DFT results

LaSeS (space group P4bm) was studied in G0W0 with spin-orbit coupling, where its theoretical electronic band gap equals 0.46 eV.

LiScO2 (space group I41/amd) was studied in r2SCAN, where its K0 equals 131 GPa.

Within r2SCAN, a LaTiO2N(100) slab (space group I212121) is found to have a γ_surf of 1.44 J m⁻².

Within optB86b-vdW, KAuBiBr (space group P4/nmm) is found to have a volume per atom of 33.8 Å³ per atom.

KNa8V3O3S9 (space group Cc) was studied in PBEsol, where its magnetic moment per atom equals 0.00 μ_B/atom.

AcPtAs (space group P213) was studied in r2SCAN, where its ΔEf equals -1.24 eV/atom.

BaAu2Ga2 (space group I4/mmm) was studied in r²SCAN+rVV10, where its K0 equals 69 GPa.

Ti3B4N (space group R-3m) was studied in r2SCAN, where its modulus of elasticity in shear equals 214 GPa and its Young's modulus of elasticity equals 506 GPa.

Within r2SCAN, the (103) surface of Fe2Pd (space group I4/mmm) is found to have a WF of 4.57 eV.

Within r2SCAN, Zr4B2C2O (space group P-3m1) is found to have a lowest principal value of ρe-ph at 300 K from the r2SCAN functional of 10.18 uOhm cm, a resistivity ratio of the least conductive to the most conductive direction at the r2SCAN level of 4.64, a r2SCAN electron-phonon resistivity at 77 K in the Ziman approximation of 0.82 uOhm cm, a phonon-limited (1/ρ)(dρ/dT) at T = 300 K from r2SCAN of 0.469 % per K, a r2SCAN Drude scattering time τ at 300 K of 20.6 fs and a ħω_p (r²SCAN) of 4.15 eV.

YRhTe (space group F-43m) (temperature: 600, bands: hse06, carriers: holes, doping: 19) was studied in perturbation theory (r²SCAN), where its high-frequency dielectric constant used as input to AMSET equals 14.8.

Within r2SCAN, Zr2Si3 (space group I-4m2) is found to have a magnetic moment per atom of 0.00 μ_B/atom.

Y5Ga2Pb13 (space group Pm) was studied in r2SCAN, where its lowest optic-mode frequency ω_opt,min equals 31 cm⁻¹, its highest Γ-point phonon frequency without LO–TO splitting equals 143 cm⁻¹ and its frequency of Y vibrating in phase with its periodic images equals 95 cm⁻¹.

Within r²SCAN+rVV10, MgZnSi2P4 (space group Pc) is found to have a theoretical direct band gap of 1.91 eV.

Within HSE06, with r²SCAN's spin-orbit correction, Rh2Sn3S3 (space group R-3) (wavelength: 980, thickness: 1500, diameter: 20, bias: 2, gap: HSE06, bands: hse06) is found to have a theoretical bandgap of the photodiode absorber of 1.01 eV.

MgCdSb4 (space group C2) was studied in Boltzmann equation in r²SCAN+rVV10, where its coherence fraction κC/(κP + κC) at 300 K from r2SCAN BTE calculations equals 5.78 %, its lattice thermal conductivity anisotropy ratio κ_max/κ_min at 300 K (BTE, r2SCAN) equals 1.56, its κ_lat along the lowest-conductivity axis (T = 300 K, BTE, r²SCAN) equals 1.26 W/m-K, its mean ratio of phonon line width to phonon frequency at 300 K (DFT-BTE, r2SCAN) equals 1.98 % and its average lattice thermal conductivity at 300 K from the Boltzmann transport equation with r2SCAN equals 1.53 W/m-K.

Within r²SCAN, static, by perturbation theory, B2O3NH3 (space group P1) is found to have a powder-averaged static SHG coefficient of 1.09 pm/V and a maximum static SHG coefficient for parallel polarizations of 1.59 pm/V.

Within r2SCAN, YCu2Zn (space group P63/mmc) is found to have a line resistivity at 8 nm linewidth and 300 K (square cross-section, r2SCAN) of 28.0 uOhm cm.

Mn3Ta2O8 (space group I41/a) was studied in r²SCAN+U, where its calculated density equals 6.96 g/cm3 and its energy relative to the most stable decomposition products equals 24 meV per atom.

Within r²SCAN+U, CsNiO2 (space group Pbca) is found to have a volume per atom of 17.6 Å³ per atom.

a GaSiPN4(211) slab (space group I212121) was studied in r2SCAN (remark: may be polar), where its γ_surf equals 2.46 J m⁻².

Within HSE06, Ba3Sc2IrO9 (space group P-3m1) is found to have a theoretical electronic band gap of 1.89 eV.

Pd8Ge (space group Cmmm) was studied in r2SCAN, where its calculated density equals 11.05 g/cm3, its energy relative to the most stable decomposition products equals 26 meV per atom, its cohesion energy equals 4.25 eV/atom and its DOS at EF equals 1.03 per eV per atom.

Co2Al4O9 (space group P-3) was studied in r2SCAN, where its ΔEf equals -2.63 eV/atom.

Within r2SCAN, wolframite-type ScTaO4 (space group P2/c) is found to have a volume per atom of 11.6 Å³ per atom.

Within HSE06, RbSnGeSbTe (space group P42) is found to have a ΔEf of -0.31 eV/atom.

a TiPtSi(111) slab (space group F-43m) was studied in r²SCAN+rVV10, where its γ_surf equals 2.13 J m⁻².

a Sc7As4Te3(01-18) slab (space group R-3m) was studied in PBEsol, where its γ_surf equals 0.96 J m⁻².

(ClF2)(PF6) (space group C2/c) was studied in HSE06, where its theoretical direct band gap equals 5.77 eV.

CaAl3 (space group P63/mmc) was studied in r2SCAN, where its volume per atom equals 20.2 Å³ per atom.

MgNi6As4 (space group P-6m2) was studied in r2SCAN, where its modulus of elasticity in shear equals 37 GPa and its Young's modulus of elasticity equals 103 GPa.

L12-ordered CoNi3 was studied in r2SCAN, where its calculated density equals 9.25 g/cm3, its energy relative to the most stable decomposition products equals 38 meV per atom, its cohesion energy equals 4.62 eV/atom and its DOS at EF equals 1.47 per eV per atom.